gas-phase reaction [Sn(OMe)4]2 → 2 Sn(OMe)4 | r²SCAN-D4//PBE0-D3(BJ) (remark: not checked against measurements) | dissociation enthalpy at 298 K: 150.9 kJ/mol
gas-phase reaction [In(NEt2)]2 → 2 In(NEt2) | CCSD(T)//PBE0-D3(BJ) (remark: not checked against measurements) | dissociation enthalpy at 298 K: 111.3 kJ/mol
gas-phase reaction [Sb(OiPr)3]2 → 2 Sb(OiPr)3 | PBE0-D3(BJ) (remark: not checked against measurements) | dissociation enthalpy at 298 K: 60.0 kJ/mol | reaction entropy at 298 K and 1 bar: 220 J/(mol K)
the gas-phase reaction [Y(OEt)3]2 → 2 Y(OEt)3 | PBE0-D3(BJ) (remark: not checked against measurements) | dissociation enthalpy at 298 K: 265.5 kJ/mol | reaction entropy at 298 K and 1 bar: 265 J/(mol K)
gas-phase reaction [V(OH)4]2 → 2 V(OH)4 | ωB97M(2)//PBE0-D3(BJ) (remark: not checked against measurements; a ground state's spin is unsure) | dissociation enthalpy at 298 K: 100.6 kJ/mol
gas-phase reaction [Al(OH)3]2 → 2 Al(OH)3 | ωB97M(2)//PBE0-D3(BJ) (remark: not checked against measurements) | dissociation enthalpy at 298 K: 237.4 kJ/mol
gas-phase reaction Cu3Cl3 → 3 CuCl | RPBE//PBE0-D3(BJ) (remark: not checked against measurements) | dissociation enthalpy at 298 K: 461.0 kJ/mol
the gas-phase reaction [CdMe2]2 → 2 CdMe2 | CCSD(T)//PBE0-D3(BJ) (remark: not checked against measurements; the dimer is a loose pair) | dissociation enthalpy at 298 K: 11.5 kJ/mol
gas-phase reaction [Sc(iPr)3]2 → 2 Sc(iPr)3 | PBE0-D3(BJ) (remark: not checked against measurements) | dissociation enthalpy at 298 K: 191.6 kJ/mol | reaction entropy at 298 K and 1 bar: 225 J/(mol K)
gas-phase reaction [W(OMe)5]2 → 2 W(OMe)5 | ωB97M(2)//PBE0-D3(BJ) (remark: not checked against measurements; a ground state's spin is unsure) | dissociation enthalpy at 298 K: 175.0 kJ/mol
gas-phase reaction Al2Cl6 → 2 AlCl3 | optB88-vdW//PBE0-D3(BJ) (remark: not checked against measurements) | dissociation enthalpy at 298 K: 120.0 kJ/mol
gas-phase reaction [Mg(NH2)2]2 → 2 Mg(NH2)2 | ωB97M-V//PBE0-D3(BJ) (remark: not checked against measurements) | dissociation enthalpy at 298 K: 252.1 kJ/mol | Gibbs energy of reaction at 298 K and 1 bar: 198 kJ/mol | Gibbs energy of reaction at 500 K and 1 bar: 161 kJ/mol | Gibbs energy of reaction at 700 K and 1 bar: 124 kJ/mol
gas-phase reaction [Mg(SiMe3)2]2 → 2 Mg(SiMe3)2 | PBE0-D3(BJ) (remark: not checked against measurements) | dissociation enthalpy at 298 K: 91.8 kJ/mol | reaction entropy at 298 K and 1 bar: 184 J/(mol K)
gas-phase reaction [MoO2Cl2]2 → 2 MoO2Cl2 | ωB97M(2)//PBE0-D3(BJ) (remark: not checked against measurements; the dimer is a loose pair) | dissociation enthalpy at 298 K: 24.6 kJ/mol
gas-phase reaction [MoBr4]2 → 2 MoBr4 | ωB97M-V//PBE0-D3(BJ) (remark: not checked against measurements; a ground state's spin is unsure) | dissociation enthalpy at 298 K: 44.6 kJ/mol | Gibbs energy of reaction at 298 K and 1 bar: -6 kJ/mol | Gibbs energy of reaction at 500 K and 1 bar: -43 kJ/mol | Gibbs energy of reaction at 700 K and 1 bar: -78 kJ/mol
gas-phase reaction [Al(NHtBu)3]2 → 2 Al(NHtBu)3 | r²SCAN-D4//PBE0-D3(BJ) (remark: not checked against measurements) | dissociation enthalpy at 298 K: 225.5 kJ/mol